WC predicts that Ga₂AlBN₄ (P4̄2m) has an electron effective mass m* of 0.29 mₑ.
PBE+D3(BJ) predicts that β-SiC (-1% uniaxial strain along [110]) has an electron effective mass m* of 0.28 mₑ. In experiments on unstrained SiC (zincblende, F-43m), the electron mass is 0.31 m_e.